Computed values

| Formula | Space group | System | Functional | Remark | Result |
|---|---|---|---|---|---|
| magnesium oxide (MgO) | Fm$\bar{3}$m | in shear on (111) along [-1-12], other stresses relaxed | r²SCAN | not checked against measurements; approximate; only a few wavevectors were tested | true stress at the onset of the first instability (soft phonon mode) 14.2 GPa; engineering shear strain at the onset of instability 15.3 % |
| Ru(chd)(CO)2 adsorbed on Al-terminated RuAl(100) | - | chd: 1,3-cyclohexadiene | rev-vdW-DF2 | - | minimum bond length from adsorbed-species ruthenium to surface aluminum 2.64 Å; nearest-neighbour distance from adsorbate Ru to surface Ru 3.06 Å; minimum bond length from adsorbed-species carbon to surface aluminum 2.52 Å; length of the longest Ru-C bond within the adsorbed species 2.46 Å; maximum C–C bond distance in the adsorbate 1.54 Å; adsorbate C–O bond length 1.18 Å |
| clean Mo(110) surface | - | surface Mo atom (bonded to H and 10 Mo, and to S of the adsorbate; 0.1 Å above the adsorbate-free surface's top heavy atom) beside reacted BuSH (split into C4H9S (on Mo) and H (on Mo)), coverage 0.89 per nm² | RPBE ΔSCF on r²SCAN+rVV10 geometries | its lab check passed, but had no case like this; other products may be lower | molybdenum 3d5/2 electron binding energy below the Fermi level after calibration against a single experimental peak 227.80 eV; XPS chemical shift of Mo 3d5/2 from the substrate component -0.10 eV |
| third transition state for NH$_{3}$-assisted hydrolysis of the Si–N bond in the silicon nitride cluster model Si(OH)$_{3}$-NHSiH$_{3}$ in aqueous solution | - | 3 further explicit waters, etchant at 1 mol/L, associative path; at this point: H transfer | ωB97M-V/SMD//B3LYP-D4 | - | WBI(Si–N_leaving) 0.51; net atomic charge of the silicon centre from intrinsic atomic orbitals 1.83 e; q$_{IAO}$(leaving N) -1.08 e |
| fluorinated α-Al2O3(0001), with 15.3 F per nm² | - | ligand transfer F* + AlCl3 → Cl* + AlFCl2, which hands Cl to a top Al atom (originally bonded to 3 O and 3 F), 1.37 nm² cell | ωB97M-V//r²SCAN+rVV10 | r2SCAN+rVV10 missed its lab check on barriers; a surface atom is also pulled from its site | forward activation barrier starting from the adsorbed reactant 1.51 eV; transition-state energy vs. reactants at infinite separation 1.07 eV; reverse barrier from the adsorbed products 0.29 eV |
| amorphous Si$_{3}$N$_{4}$ with 4.3×10¹⁴ cm⁻² NH$_{2}$ and 4.3×10¹⁴ cm⁻² NH | - | MoCl5 adsorbed on a full inhibitor layer of butylamine (bound by BuNH2 → C4H11N*; 1.7 per nm²), 1.16 nm² cell | transition-state theory on rev-vdW-DF2//r²SCAN+rVV10 | not checked against measurements; one patch of a glass that a learned potential made; the slab has a lower form; with estimated vibrations | Arrhenius activation energy E$_{a}$,des for desorption of the intact molecule, T = 400 °C 1.94 eV; decadic logarithm of the molecular desorption rate constant in s⁻¹ at 250 °C 0.4; decadic logarithm of the molecular desorption rate constant in s⁻¹ at 400 °C 4.6; decadic logarithm of the molecular desorption rate constant in s⁻¹ at 550 °C 7.2 |
| superlattice of alternating rutile TiO$_{2}$ and GeO$_{2}$ layers in the (100) orientation | - | 3 and 3 cation planes in turn, stress-free, space group P2/m, the ideal rutile cell's axes, single domain at 0 K and fixed strain | r²SCAN+rVV10 with PBEsol's Born charges and ε∞ | this method missed its lab check; undoped rutile TiO2 comes out much too soft | lowest principal static dielectric constant 25.7; intermediate principal static relative permittivity 41.6; largest principal static dielectric constant 113 |
| low-density a-InGaZnO$_{4}$ (ρ = 4.75 g/cm³) | - | O atom (bonded to 1 In, 1 Ga and 1 Zn at 1.78 to 2.07 Å), defect-free, quenched sample 3 | HSE06 on r²SCAN geometries | such values missed their lab check; a learned potential made the glass; the sign means little, as η is near 1 | ¹⁷O quadrupole coupling C_Q (eQV_zz/h) 4.98 MHz |
| Ru | P63/mmc | free-standing 0.47 nm diameter [10-10] nanowire, 6 atoms per repeat | RPBE on rescaled r²SCAN geometries | this method missed its lab check on elements' work functions | work function Φ 3.85 eV |
| amorphous indium gallium zinc oxide (In:Ga:Zn = 1:2:1 in atomic ratio) with interstitial hydrogen | - | 171-atom sample no. 5, Fermi level at the conduction band minimum, against ½H2 | HISS | a learned potential made the glass; not checked against measurements; includes a lasting rearrangement of the glass | energy of formation at the most favourable site as a hydroxyl group with two neighbouring trapped electrons (charge -1) -0.87 eV |
| MgF$_{2}$(110) surface | - | top Mg atom (originally bonded to 5 F) carrying 1 Br (the surface has 1 F fewer), 1.58 nm² cell | r²SCAN+rVV10 | a state may be metastable | atomic charge of Mg from Bader analysis 1.78 e; outward shift of the Mg atom 0.04 Å; shortest Mg-surface bond distance, d$_{min}$ 1.91 Å; number of surface bonds retained by the Mg atom 4 |
| polar orthorhombic ZrO$_{2}$ (space group 29) with cation-site Mg at 3.12% and compensating O vacancies on 1.56% of the O sublattice | - | (001) film at -3% biaxial strain, one quasi-random Zr31MgO63 cell, uniform polarization reversal with the polar and spacer layers swapping roles | r²SCAN+rVV10 | this method missed its lab check; real films switch at far lower fields | forward-switching intrinsic E$_{c}$, from the steepest gradient of the energy–polarization path 11.3 MV/cm; intrinsic E$_{c}$ from the steepest slope of the path (backward) 8.3 MV/cm |
| amorphous InZnO_x (In/Zn = 1/1) | - | Zn atom (neighbours O at 1.96, 1.97 and 2.01 Å; H at 1.75 Å; nearest metal Zn at 2.74 Å; 1.75 Å from the defect) at an O vacancy holding one H (charge +1; as H on metal; the missing O was bonded to 1 In and 3 Zn; nearest metals Zn at 1.9 Å, Zn at 2.0 Å, Zn at 2.2 Å, In at 2.4 Å and Zn at 3.0 Å) | LAK on r²SCAN geometries | such values missed their lab check; a learned potential made the glass | C_Q(⁶⁷Zn) 25.1 MHz; electric field gradient asymmetry parameter 0.62 |
| methylated a-SiO$_{2}$ slab modeling SiOCH, bearing 2.8 Si-CH$_{3}$ groups and 1.4 OH groups per nm² | - | 1,3-diisopropylimidazol-2-ylidene adsorbed, 1.45 nm² cell, gas at 10 Pa | transition-state theory on rev-vdW-DF2//r²SCAN+rVV10 | not checked against measurements; one patch of a glass that a learned potential made; the slab may have a lower form | log10(θ) at adsorption-desorption equilibrium for the intact molecule, 250 °C, reactions ignored -7.4 |
| GeS$_{2}$ in non-crystalline form | - | reaction S-S + HF → S-F + H-S of one molecule with one S-S bond, at one 2.02 Å bond picked for a low product and as typical, with the attacked S bonded to 1 S and 1 Ge, and the leaving S to 1 S and 1 Ge at an angle of 105° to the bond | PBE0-D3(BJ) on r²SCAN+rVV10 geometries | the same calculation in r2SCAN+rVV10 missed its lab check on reaction energies; a learned potential made the glass | energy of reaction from the separated gas molecule and glass, negative when energetically favored 1.01 eV |
| B-tantalum pentoxide | - | point defect Al$_{\mathrm{i}}$ | HSE | a lower state may be missing; this method missed its lab check on levels | zero-phonon line (ZPL) for hole capture at q = +2 4.26 eV; Franck-Condon shift d$_{FC}$ for capture of a hole by a center of charge +2 0.88 eV; mean phonon energy of the q → q + 1 hole-capture transition with q = +2 84 meV; lower bound on the electron–phonon coupling strength (Huang–Rhys S) for hole capture at defect charge +2 10.5; classical hole capture barrier from the configuration coordinate diagram (initial charge +2) 3.23 eV; peak photon energy emitted if hole capture by the +2 charge state is radiative 3.37 eV |
| AlN (wurtzite), B content 8.33% of cation sites | - | (0001) film at +1% biaxial strain, one quasi-random Al44B4N48 cell | GGA-PBEsol | the same calculation in r2SCAN+rVV10 missed its lab check | thickness coupling coefficient kt² 8.9 % |
| reaction Ge(GeH$_{3}$)Cl$_{3}$(g) → GeCl$_{3}$(g) + GeH$_{3}$(g) | - | - | ωB97M-V//ωB97X-D3(BJ) | not checked against measurements | ΔE$_{diss}$(0 K) 2.82 eV |
| BN | F-43m | interstitial Zn, charge +2, no free-carrier scattering | HSE06 (partly with r²SCAN force constants) + T-matrix and Boltzmann transport | the same calculation in r2SCAN missed its lab check on dopants that give free carriers; the defect's scattering is probably a little low; rough, as it's largely extrapolated to long waves; from a small supercell, whose images affect the defect strongly | 300 K lattice thermal conductivity at a defect density of 1E21 cm-3 80.5 W/m-K |
| amorphous In-Ga-Zn-O (In:Ga:Zn = 1:1:2) | - | O atom (bonded to 1 In, 1 Ga and 1 Zn; 3.00 Å from the defect) at an O vacancy holding one H (charge -1; as H on metal; the missing O was bonded to 1 In, 1 Ga and 2 Zn; nearest metals Zn at 1.9 Å, Zn at 1.9 Å, In at 2.5 Å, Ga at 2.9 Å and In at 3.4 Å) | r²SCAN | such values missed their lab check; a learned potential made the glass; it may ionize in a larger cell; metals trap two of the electrons, and in HSE06 such forms are almost never as stable as charge +1; includes a lasting rearrangement of the glass | ¹⁷O quadrupole coupling C_Q (eQV_zz/h) 3.91 MHz; electric field gradient asymmetry parameter 0.29 |
| Al3Sc | Pm-3m | interstitial Ar, most stable site, Ar takes a site of Al and pushes that atom out, Ar next to 9 Al and 4 Sc, host Al displaced off the lattice sites | r²SCAN | - | Ar LVM energy (lowest of 3 modes, fixed host) 14 meV; second-lowest of the three local vibrational mode energies of Ar (host atoms fixed) 14 meV; highest of the three localised-mode energies of argon (frozen host) 23 meV |
| reaction MoCl$_{2}$Br$_{3}$(g) + e⁻ → MoCl$_{2}$Br$_{2}$⁺(g) + Br(g) + 2e⁻ | - | - | B2GP-PLYP-D3(BJ)//ωB97X-D3(BJ) | not checked against measurements | thermochemical threshold at 0 K 9.84 eV |
| lone ruthenium adatom on suspended monolayer graphene with a subnanometre one-ring pore (six C atoms removed) whose 6 edge atoms are each capped by one hydrogen atom | - | - | HSE06+rVV10 on r²SCAN+rVV10 geometries | not checked against measurements; a lower path may be missing; an electronic state is unsure; a trap on the path costs more to leave | through-sheet diffusion barrier from where the atom lands 1.07 eV |
| HfOI⁻(g) → HfI⁻(g) + O(g) | - | - | ωB97M-V//ωB97X-D3(BJ) | not checked against measurements | reaction energy for dissociation at 0 K 8.74 eV |